Compound & Space group & System & Theory & Calculated largest energy gap near the Fermi level [eV] & Calculated energy of the lowest unoccupied state relative to the highest occupied state [eV] & experimental value \\
\hline
cinnabar-type HgSe & - & Ge_Se defect, 1 in 12 & HSE06+D3(BJ) & 0.652 & 0.652 & undoped HgSe (F-43m): band gap = 0.0 eV (zero-gap material) \\
Cs2Ba3Cu2Sb2S10 & P-1, triclinic & - & DFT-HSE06 & 2.458 & 2.458 & - \\